Simulation summary

Crystal  Symmetry  System  Method  Density of states within about 0.2 eV of the Fermi level [states/eV per atom]
CaAg<sub>2</sub>Sn (100) surface  #59  12.2 Å slab  LDA (VWN)  0.386
PdHg (001) surface  #198  10.4 Å slab  HSEsol+SOC  0.233